BaLaZn10 (Pmmm) / r²SCAN / orbital-resolved DOS at E_F for Ba 5d (eV⁻¹ per Ba atom) 0.74 / orbital-resolved DOS at E_F for La 5d (eV⁻¹ per La atom) 0.87 / orbital-resolved DOS at E_F for La 4f (eV⁻¹ per La atom) 0.11 / orbital-resolved DOS at E_F for Zn 3d (eV⁻¹ per Zn atom) 0.006
tantalum sulfide Ta3S4 (C2/m) / r²SCAN / orbital-resolved DOS at E_F for Ta 5d (eV⁻¹ per Ta atom) 0.78 / orbital-resolved DOS at E_F for S 3p (eV⁻¹ per S atom) 0.088
Zr3Fe8Ir intermetallic (R3m) / r²SCAN / orbital-resolved DOS at E_F for Zr 4d (eV⁻¹ per Zr atom) 0.65 / orbital-resolved DOS at E_F for Fe 3d (eV⁻¹ per Fe atom) 0.59 / orbital-resolved DOS at E_F for Ir 5d (eV⁻¹ per Ir atom) 0.69
ZnZr6N3 (P21/m) / r²SCAN / orbital-resolved DOS at E_F for Zn 3d (eV⁻¹ per Zn atom) 0.017 / orbital-resolved DOS at E_F for Zr 4d (eV⁻¹ per Zr atom) 0.61 / orbital-resolved DOS at E_F for N 2p (eV⁻¹ per N atom) 0.078
VNiRuRh intermetallic (Pmmm) / r²SCAN / orbital-resolved DOS at E_F for V 3d (eV⁻¹ per V atom) 0.42 / orbital-resolved DOS at E_F for Ni 3d (eV⁻¹ per Ni atom) 0.54 / orbital-resolved DOS at E_F for Ru 4d (eV⁻¹ per Ru atom) 0.79 / orbital-resolved DOS at E_F for Rh 4d (eV⁻¹ per Rh atom) 0.63
lanthanum copper selenide La2CuSe (Cmcm) / r²SCAN+rVV10 / orbital-resolved DOS at E_F for La 5d (eV⁻¹ per La atom) 1.12 / orbital-resolved DOS at E_F for La 4f (eV⁻¹ per La atom) 0.15 / orbital-resolved DOS at E_F for Cu 3d (eV⁻¹ per Cu atom) 0.091 / orbital-resolved DOS at E_F for Se 4p (eV⁻¹ per Se atom) 0.10
Fe3RhIr3 intermetallic (P63/m) / r²SCAN / orbital-resolved DOS at E_F for Fe 3d (eV⁻¹ per Fe atom) 0.62 / orbital-resolved DOS at E_F for Rh 4d (eV⁻¹ per Rh atom) 0.73 / orbital-resolved DOS at E_F for Ir 5d (eV⁻¹ per Ir atom) 0.64
ScTaAg intermetallic (P4/nmm) / r²SCAN / orbital-resolved DOS at E_F for Sc 3d (eV⁻¹ per Sc atom) 0.69 / orbital-resolved DOS at E_F for Ta 5d (eV⁻¹ per Ta atom) 0.63 / orbital-resolved DOS at E_F for Ag 4d (eV⁻¹ per Ag atom) 0.025
scandium gallium oxide Sc3GaO (P63/mmc) / r²SCAN / orbital-resolved DOS at E_F for Sc 3d (eV⁻¹ per Sc atom) 0.84 / orbital-resolved DOS at E_F for Ga 4s (eV⁻¹ per Ga atom) 0.017 / orbital-resolved DOS at E_F for Ga 4p (eV⁻¹ per Ga atom) 0.12 / orbital-resolved DOS at E_F for O 2p (eV⁻¹ per O atom) 0.052
tungsten cobalt boride WCo10B3 (Fm-3m) / r²SCAN / orbital-resolved DOS at E_F for W 5d (eV⁻¹ per W atom) 0.30 / orbital-resolved DOS at E_F for Co 3d (eV⁻¹ per Co atom) 0.63 / orbital-resolved DOS at E_F for B 2p (eV⁻¹ per B atom) 0.088
Sr2CaAg6 intermetallic (P6/mmm) / r²SCAN / orbital-resolved DOS at E_F for Sr 4d (eV⁻¹ per Sr atom) 0.45 / orbital-resolved DOS at E_F for Ca 3d (eV⁻¹ per Ca atom) 0.34 / orbital-resolved DOS at E_F for Ag 4d (eV⁻¹ per Ag atom) 0.026
CaTiPd2 intermetallic (P4/mmm) / r²SCAN / orbital-resolved DOS at E_F for Ca 3d (eV⁻¹ per Ca atom) 0.43 / orbital-resolved DOS at E_F for Ti 3d (eV⁻¹ per Ti atom) 1.42 / orbital-resolved DOS at E_F for Pd 4d (eV⁻¹ per Pd atom) 0.19
V4C2SbS (P-6m2) / r²SCAN / orbital-resolved DOS at E_F for V 3d (eV⁻¹ per V atom) 1.03 / orbital-resolved DOS at E_F for C 2p (eV⁻¹ per C atom) 0.056 / orbital-resolved DOS at E_F for Sb 5s (eV⁻¹ per Sb atom) 0.021 / orbital-resolved DOS at E_F for Sb 5p (eV⁻¹ per Sb atom) 0.35 / orbital-resolved DOS at E_F for S 3p (eV⁻¹ per S atom) 0.091
Ba6PSe4 (Cmcm) / r²SCAN+rVV10 / orbital-resolved DOS at E_F for Ba 5d (eV⁻¹ per Ba atom) 0.29 / orbital-resolved DOS at E_F for P 3p (eV⁻¹ per P atom) 0.072 / orbital-resolved DOS at E_F for Se 4p (eV⁻¹ per Se atom) 0.023
CsCl-type TiRu / r²SCAN / orbital-resolved DOS at E_F for Ti 3d (eV⁻¹ per Ti atom) 0.24 / orbital-resolved DOS at E_F for Ru 4d (eV⁻¹ per Ru atom) 0.11
lanthanum rhodium arsenide La4Rh7As6 (Im-3m) / r²SCAN / orbital-resolved DOS at E_F for La 5d (eV⁻¹ per La atom) 0.36 / orbital-resolved DOS at E_F for La 4f (eV⁻¹ per La atom) 0.032 / orbital-resolved DOS at E_F for Rh 4d (eV⁻¹ per Rh atom) 0.76 / orbital-resolved DOS at E_F for As 4s (eV⁻¹ per As atom) 0.041 / orbital-resolved DOS at E_F for As 4p (eV⁻¹ per As atom) 0.34